Simulation summary

| crystal | symmetry | method | formation energy [eV/atom] |
|---|---|---|---|
| Nb5Sb4 | I4/m | r2SCAN | -0.37 |
| orthorhombic Hf-Nb-Al compound Hf<sub>2</sub>NbAl | Cmcm | r2SCAN | -0.24 |
| Ca6FeSb2 | P-62m | r2SCAN | -0.54 |
| SrLaMnTaO6 | Pc | r2SCAN+U | -3.27 |
| KSi2O3N | P6322 | r2SCAN | -2.40 |
| tetragonal BeAl<sub>2</sub>SiN<sub>4</sub> | I-42m | r2SCAN | -1.47 |
| CaGa6 | P4/mmm | r2SCAN | -0.29 |
| rhombohedral magnesium manganese titanium oxide MgMnTi<sub>2</sub>O<sub>6</sub> | R3 | HSE06 | -2.92 |
| tetragonal Sc-Fe-Ga compound ScFe<sub>8</sub>Ga<sub>4</sub> | I4/mmm | r2SCAN | -0.14 |
| L12 FeNi3 | Pm-3m | r2SCAN | -0.13 |
| tetragonal calcium nickel tin arsenide CaNi<sub>2</sub>SnAs | I4mm | r2SCAN | -0.55 |
| triclinic BaY<sub>2</sub>Si<sub>2</sub>O<sub>7</sub>F<sub>2</sub> | P-1 | r2SCAN | -3.66 |
| cubic CoZrF6 | Fm-3m | r2SCAN | -3.34 |
| tetragonal sodium actinium sulfide NaAcS<sub>2</sub> | I4<sub>1</sub>/amd | r2SCAN+rVV10 | -2.11 |
| monoclinic iron titanium oxide Fe<sub>4</sub>Ti<sub>2</sub>O<sub>9</sub> | Cc | r2SCAN | -2.25 |
| tetragonal barium cobalt oxide Ba<sub>3</sub>CoO<sub>5</sub> | I4/mcm | r2SCAN+U | -2.40 |